Compound & Space group & System & Functional & Remark & Average Fermi velocity [×10⁵ m/s] \\
\hline
SrNiIn$_4$ & Cmcm & r2SCAN-relaxed structure, a < c < b & LAK & - & 8.39 \\
LaRh$_2$P$_2$ & P4/nmm & DFT-r2SCAN optimised crystal structure & r2SCAN & - & 4.13 \\
La$_5$Ni$_2$Al$_3$ & Cmcm & r2SCAN-relaxed structure, b < c < a & LAK & - & 2.18 \\
Lu$_2$NiSn$_6$ & Cmmm & r2SCAN-relaxed structure, a < c < b & r²SCAN + SOC & - & 8.21 \\
Li$_2$PtGa & F$\bar{4}$3m & DFT-r2SCAN optimised crystal structure & PBEsol & - & 9.54 \\
Y$_3$In$_5$ & Cmcm & DFT-r2SCAN optimised structure, b$_0$ < a$_0$ < c$_0$ & PBEsol & - & 4.57 \\
Re$_3$N & P$\bar{6}$m2 & DFT-r2SCAN optimised crystal structure & PBEsol & - & 6.55 \\
D023-ZrGa3 & I4/mmm & r2SCAN structure & PBEsol & - & 8.51 \\
CaRh$_2$Si$_2$ & I4/mmm & DFT-r2SCAN optimised crystal structure & PBEsol & - & 6.68 \\
WP2 & C2/m & r2SCAN structure, axes b < c < a & r²SCAN + SOC & - & 4.43 \\
NiAs-type RhBi & - & DFT-r2SCAN optimised crystal structure & LAK & the lattice has imaginary phonons at 295 K in one or more functionals & 8.16 \\
1T-RhTe$_2$ & P$\bar{3}$m1 & DFT-r2SCAN optimised crystal structure & r²SCAN + SOC & without dispersion, so weakly bound layers or chains may lie too far apart & 6.73 \\
marcasite-type CoAs$_2$ & - & r2SCAN cell and atomic positions, with b > a > c & PBEsol & - & 4.27 \\
Zr5Sn3Se & P63/mcm & r2SCAN structure & PBEsol & - & 3.57 \\
LaNi$_4$B & P6/mmm & DFT-r2SCAN optimised crystal structure & LAK & - & 3.90 \\
Pt2Al & Pmma & r2SCAN structure, axes b < c < a & HSE06 & - & 4.54 \\
La$_2$Ni$_5$B$_4$ & C2/m & r2SCAN-relaxed structure, b < c < a & HSE06 & - & 3.84 \\
Pt$_5$AgSi & P4/mmm & DFT-r2SCAN optimised crystal structure & r²SCAN + SOC & - & 5.30 \\
L12 ScGa$_3$ & - & DFT-r2SCAN optimised crystal structure & r2SCAN & - & 9.47 \\
1T-Ta2CS2 & P-3m1 & r2SCAN structure & HSE06 & without dispersion, so weakly bound layers or chains may lie too far apart & 7.64 \\
LaPt$_5$ & P6/mmm & DFT-r2SCAN optimised crystal structure & LAK & - & 5.57 \\
Rh$_3$P$_2$ & P$\bar{4}$m2 & DFT-r2SCAN optimised crystal structure & r2SCAN & the lattice has imaginary phonons at 295 K in one or more functionals & 4.28 \\
ordered Zr$_{0.5}$Ti$_{0.5}$Te$_2$ & P2/m & r2SCAN-relaxed structure, b < c < a & LAK & without dispersion, so weakly bound layers or chains may lie too far apart & 4.46 \\
InNbS$_2$ & P$\bar{6}$m2 & DFT-r2SCAN optimised crystal structure & HSE06 & - & 5.92 \\
hexagonal BaTiS$_3$ & P6$_3$/mmc & DFT-r2SCAN optimised crystal structure & r2SCAN & its Fermi surface is small, so slight doping could change this greatly; it has a gap, or nearly one, in some functional, so may be no metal & 2.47 \\
hcp Cd & - & DFT-r2SCAN optimised crystal structure & PBEsol & - & 15.4 \\
C14 MoBe$_2$ & P6$_3$/mmc & DFT-r2SCAN optimised crystal structure & LAK & - & 4.45 \\
Ca$_2$InN & Cmcm & r2SCAN-relaxed structure, a < c < b & r2SCAN & - & 5.33 \\
La$_3$Os & Pnma & r2SCAN cell and atomic positions, with b > a > c & r2SCAN & - & 1.94 \\
ZrCu$_2$P$_2$ & P$\bar{3}$m1 & DFT-r2SCAN optimised crystal structure & LAK & - & 6.26 \\
Hf$_2$Ni$_2$Sn & P4/mbm & DFT-r2SCAN optimised crystal structure & r²SCAN + SOC & - & 5.21 \\
Sr$_5$Al$_9$ & R$\bar{3}$m & DFT-r2SCAN optimised crystal structure & r²SCAN + SOC & - & 5.22 \\